DFT results

DD-PBE0 on HSE06 geometries gives the P$_{\mathrm{Si}}$–Ti$_{\mathrm{Si}}$ pair in 4H-SiC (No. 186) (4H polytype, charge 0, spin 1/2, on the quasi-cubic site of Si and the quasi-cubic site of Si, about C1 symmetry, nucleus: P with 4 C at 1.75 to 1.83 Å, part of the defect, 3.16 Å from the atom with the most spin) a Voronoi spin population of the atom of 0.018 electrons.
r2SCAN on HSE06 geometries predicts that the Sc$_{\mathrm{Hf}}$–Zr$_{\mathrm{Hf}}$ pair in monoclinic HfO$_2$ (charge 0, spin 1/2, about C1 symmetry, nucleus: Hf with 7 O at 2.04 to 2.23 Å, 2.23 Å from the atom with the most spin) has a Voronoi spin population of the atom of -0.012 electrons.